DFT results

As measured, Hf3N4 (cubic Th3P4 type, I-43d) has a band gap of 1.8 eV (nearly direct; spectroscopy combined with theory, soft X-ray spectroscopy). We ran GW (G0W0 from r²SCAN) on Hf3N4 (space group Pnma) and found that its calculated band gap is 1.74 eV. We ran DFT (r2SCAN) on Cu_Fe (site 2 of 6) in PtCoFe9Mn (space group P4mm) (on 1 of 18 sublattice sites) and found that its lattice constant a is 4.087 Å, its lattice constant c is 8.815 Å, its mean distance from the doped site to its 8 nearest neighbours is 2.479 Å and its change in volume per atom is 0.271 %. When the (010) surface of SnGeSeTe (space group R3m) (6.3 Å film) is calculated with HISS (remark: doubtful: it includes the strain energy of another functional's geometry), the surface energy is 0.33 J/m². When Ga_Zn in ZnPd7Sb2As2 (space group C2/m) (on 1 of 4 sublattice sites) is calculated with DFT (r2SCAN), the substitution energy is -0.65 eV. When a V4GeSiN2(11-20) slab (space group P-6m2) (7.3 Å thin film) is calculated with hybrid DFT (HSE06), the density of states within about 0.2 eV of the Fermi level is 0.499 states/eV per atom. When Mo12NbTa (space group R-3) is calculated with r²SCAN+SOC, the density of states within about 0.4 eV of the Fermi level is 0.516 states/eV per atom. We ran DFT (r2SCAN) on S_O (site 3 of 4) in TiSi3O8 (space group P3) (on 1 of 24 sublattice sites) and found that its substitution energy is 3.29 eV. We ran hybrid DFT (HSE06) on Al4Ga3MgCa2 (space group P-4m2) and found that its density of states within about 0.4 eV of the Fermi level is 0.220 states/eV per atom. We ran r²SCAN+SOC on neutral V_Al (13-fold site) in Al4Rh3 (space group R-3m) (28 atoms per supercell) and found that its density of states within about 0.4 eV of the Fermi level is 0.424 states/eV per atom. We ran r²SCAN+rVV10 on neutral V_Sc in Al2In3Sc3N8 (space group P3m1) (32-atom supercell, elemental reference states) and found that its defect formation energy is 9.82 eV. When an AlAu2Ca(11-20) slab (space group R-3m) (4.5 Å thin film) is calculated with DFT (r2SCAN), the work function is 3.04 eV. We ran DFT (r2SCAN) on Cr_Mo (site 4 of 5) in Mo5NbTi (space group Fmm2) (doped with 5% chromium) and found that its density of states within about 0.4 eV of the Fermi level is 0.792 states/eV per atom. We ran hybrid DFT (HSE06) on NiRu2 (space group Cmcm) and found that its calculated band gap is 0.00 eV. We ran hybrid DFT (HSE06) on Cd3Mg2S2Se3 (space group Cm) and found that its lattice constant a is 21.89 Å, its lattice constant b is 4.212 Å, its lattice constant c is 5.940 Å, its density is 4.323 g/cm³, its mean distance to the nearest neighbour is 2.538 Å and its β of the conventional cell is 105.6 °. We ran WC on a Ni6Fe5Cr(100) slab (space group C2/m) (6.1 Å thin film) (remark: doubtful) and found that its work function is 4.94 eV. We ran DFT-PBEsol on a neutral Ge interstitial in PdNi7Ge2Si6 (space group Pm) (32-atom cell) and found that its density of states within about 0.4 eV of the Fermi level is 0.329 states/eV per atom.